Computed values

1. La2Fe2Al2C [C2/m, monoclinic], biaxial ε∥ = +1.6%, (001) plane: HSE12s cell volume per atom 20 Å3/atom